Calculated properties

| Compound | System | Method | Remark | Result |
|---|---|---|---|---|
| SiF2* on Mo(110) | - | RPBE//rev-vdW-DF2 | the same calculation in rev-vdW-DF2 missed its lab check | adsorption energy (negative if bound) -1.92 eV; formation energy (against HF(g), SiH4(g) and H2(g)) -2.81 eV |
| NH2/Ge(100)-(2×1) with OH and H on opposite ends of each dimer and every OH on the same side of the row | molecular adsorption, coverage 0.78 nm⁻² | ωB97M-V//r2SCAN+rVV10 | not checked against measurements; at best metastable, as a reacted form is lower in r2SCAN+rVV10; a bond of the surface opens | adsorption energy (negative if bound) -1.65 eV |
| reaction Cu(acac)2* → Cu(acac)* + acac* on Al-terminated θ-CuAl2(001) | acac: acetylacetonate | harmonic transition-state theory on rev-vdW-DF2 | this method missed its lab check on barriers; the surface itself rearranges; the saddle has no imaginary mode on a rigid slab; it probably has a faster way to split | log10 of the backward rate constant in s⁻¹ (300 °C, per site at unit coverages) -1.8 |
| CH2C(O)CHC(CH)O* on Co(0001) | - | RPBE//rev-vdW-DF2 | the same calculation in rev-vdW-DF2 missed its lab check | formation energy (against CH4(g), H2O(g) and H2(g)) 8.54 eV |